First-principles data

With r2SCAN, we obtain for CaPdAl3 (space group I4mm) a r2SCAN square-wire resistivity ρ (w = 8 nm, T = 300 K, any SOC correction included) of 21.9 uOhm cm, a Drude momentum relaxation time of electrons at 300 K in r2SCAN, with any spin-orbit coupling correction included of 11.6 fs, a phonon-limited resistivity at 77 K from the Ziman formula (r2SCAN, including any spin-orbit correction) of 1.70 uOhm cm, a r2SCAN plasma energy including any spin-orbit correction of 6.03 eV, a r2SCAN phonon-limited temperature coefficient of resistivity α at 300 K with any correction for spin-orbit coupling of 0.373 % per K and a resistivity anisotropy ρ_max/ρ_min (r2SCAN, with any spin-orbit correction) of 1.06.
With r2SCAN, we obtain for TcZnSn4 (space group I4/mcm) a volume per atom of 21 Å³/atom.
Calculations on triclinic Gd3CuO6 (space group P-1, no. 2) with r2SCAN, with a core hole yield a mean EB(O 1s) with the core hole included of 527.69 eV and a ΔEB of O 1s (max − min over sites) of 0.51 eV.
Calculations on hexagonal Lu3CuGeSe7 (space group P6_3, no. 173) with phonons at Γ and the response to a field (r2SCAN+rVV10) yield a low-frequency dielectric constant used as input to AMSET of 16.4 and an effective PO phonon energy ħω_PO of 21 meV.
With r2SCAN, we obtain for BaMg2Cl6 (space group P-31m) a ΔHf of -2.4 eV/atom.
Calculations on tetragonal Fe2Co3 (space group I4/mmm, no. 139) with r2SCAN yield a spectral width of the hyperbolic region of 0.00 eV, a C* (CIE L*C*h) of 4, a lightness index L* of 75, an a* value of 3, a CIE b* of -2 and a plasma energy (minimum over polarisation directions) of 6.75 eV.
With r2SCANh, we obtain for tetragonal indium monoxide (InO) (space group I4/mmm, no. 139) a calculated min. direct gap of 1.71 eV, a calculated fundamental gap including spin–orbit effects of 1.72 eV, a density ρ of 6.02 g/cm³ and an E_hull (compound itself excluded from the hull) of -8 meV atom⁻¹.
With r2SCAN+U, we obtain for triclinic CrHf2O6 (space group P-1, no. 2) a volume per atom of 11 Å³/atom.
With derived from AMSET without the carriers' screening of phonons (r2SCAN's bands fitted to HSE06's, with spin-orbit coupling), and from the phonons' Boltzmann equation (r2SCAN+rVV10), we obtain for In3AlP4 (space group P-43m) a peak p-type ZT at 900 K with the lattice thermal conductivity scaled from 300 K of 0.395.
With Boltzmann equation in r2SCAN+rVV10, we obtain for monoclinic TiW2O8 (space group C2/m, no. 12) a proportion of κL due to wave-like phonon tunnelling at 300 K (Boltzmann equation, r2SCAN) of 11.70 %, a lattice thermal conductivity anisotropy ratio κ_max/κ_min at 300 K (BTE, r2SCAN) of 2.43, a κ_lat along the lowest-conductivity axis (T = 300 K, BTE, r²SCAN) of 2.13 W m-1 K-1, an average phonon broadening relative to mode frequency at 300 K from the BTE with the r2SCAN functional of 3.70 % and an average lattice thermal conductivity at 300 K (r2SCAN+rVV10) of 3.87 W m-1 K-1.
With r2SCAN, we obtain for triclinic CaZrGeO5 (space group P-1, no. 2) a κL along a at 300 K (BTE, r2SCAN) of 2.54 W m-1 K-1, a component of the lattice thermal conductivity tensor along b at 300 K (DFT-r2SCAN, BTE) of 2.91 W m-1 K-1, a c-axis lattice thermal conductivity at 300 K from the Boltzmann transport equation with r2SCAN of 2.71 W m-1 K-1, a phonon mean free path at which the normalized cumulative κL reaches 0.5 (BTE with r2SCAN, T = 300 K) of 5.9 nm, a r2SCAN-BTE orientationally averaged lattice thermal conductivity at 300 K in the isotopically pure limit of 2.79 W m-1 K-1 and a four-phonon contribution to the total scattering rate of heat-carrying phonons at 300 K (BTE, r2SCAN) of 13.0 %.
With HSE06, we obtain for stannite CuZn2GaSe4 a calculated min. direct gap of 1.80 eV and a calculated fundamental gap including spin–orbit effects of 1.72 eV.
With r2SCAN, we obtain for orthorhombic TaVW (space group Imma, no. 74) a magnetic moment per atom of 0.0 μ_B/atom.
Calculations on tetragonal Ti4MoTe4 (space group I4/m, no. 87) with PBEsol yield a density ρ of 7.19 g/cm³, an E_hull (compound itself excluded from the hull) of -7 meV atom⁻¹ and a density of states at the Fermi level of 0.63 per eV per atom.
Calculations on monoclinic Ho2V2C3 (space group C2/m, no. 12) with r2SCAN yield a ΔHf of -0.6 eV/atom.
With r2SCAN, we obtain for cubic ordered Mg0.75Zn0.25Te (space group P-43m, no. 215) a κL along a at 300 K (BTE, r2SCAN) of 11.65 W m-1 K-1, a component of the lattice thermal conductivity tensor along b at 300 K (DFT-r2SCAN, BTE) of 11.65 W m-1 K-1, a c-axis lattice thermal conductivity at 300 K from the Boltzmann transport equation with r2SCAN of 11.65 W m-1 K-1, a phonon mean free path at which the normalized cumulative κL reaches 0.5 (BTE with r2SCAN, T = 300 K) of 194.6 nm, a r2SCAN-BTE orientationally averaged lattice thermal conductivity at 300 K in the isotopically pure limit of 12.14 W m-1 K-1 and a four-phonon contribution to the total scattering rate of heat-carrying phonons at 300 K (BTE, r2SCAN) of 17.5 %.